| crystal | symmetry | method | ε′(633 nm) | dielectric loss factor ε″ at 633 nm wavelength |
|---|---|---|---|---|
| intermetallic PdAu2 | No. 139 | r2SCAN | -7.9 | 15 |
| intermetallic SrNi2Al9 | No. 141 | r2SCAN | -9.8 | 28 |
| hafnium copper silicide (Hf4CuSi4) | No. 12 | r2SCAN | 4.4 | 20 |
| lanthanum copper gallium germanide (La3CuGa3Ge2) | No. 189 | r2SCAN | 7.5 | 34 |
| intermetallic La2AgGa | No. 225 | r2SCAN | -1.1 | 19 |
| intermetallic Ag3Zn4Al2 | No. 12 | r2SCAN | -21 | 18 |
| intermetallic VW2Al | No. 131 | r2SCAN | 5.0 | 28 |
| strontium magnesium arsenide (Sr3Mg2As4) | No. 12 | r2SCAN+rVV10 | 11 | 1.7 |